Crystal, Symmetry, System, Method, Remark, Result, experiment
CsCaMnCl6, C2, "(1 0 0)-oriented surface, d_slab = 3.5 Å", DFT-PBEsol, -, magnetic moment 0.44 μB/atom, -
SrSn5Te6, C2/m, -, DFT-PBEsol, -, formation energy -0.51 eV/atom, -
Si2GeSn, Ama2, "P(Ge) defect, 1/8 substitution", DFT-HSE06, -, calculated gap between filled and empty levels 0.000 eV, -
YScGa, P4/nmm, "neutral Ga-on-Sc antisite, 24-atom cell", DFT (LDA), -, density of states within about 0.4 eV of the Fermi level 1.239 states/eV per atom, -
YRh2Zn4, P42/mnm, "(001) surface, 10.3 Å film", DFT-HSE06, -, work function 4.05 eV, -
hcp Al, P63/mmc, "(10-11) surface, 19.6 Å film", DFT-HSE06, doubtful: it includes the strain energy of another functional's geometry, surface energy 0.87 J/m2, Al (Fm-3m): mean surface energy 0.98 J/m² (crystal-vapor)
LaInZnTe3, P2_1/m, -, DFT-HSE06, -, hole mass (harmonic mean over directions) 0.463 m_e; shear modulus (Hill average) 12.51 GPa; Young's modulus (Hill average) 30.34 GPa; Poisson's ratio (Hill average) 0.212; longitudinal speed of sound in a polycrystal 2.523 km/s; transverse speed of sound in a polycrystal 1.525 km/s, -
Sc2Al3Ge2, C2/m, "(100) surface, 14.4 Å film", DFT-r2SCAN, -, density of states within about 0.2 eV of the Fermi level 0.388 states/eV per atom, -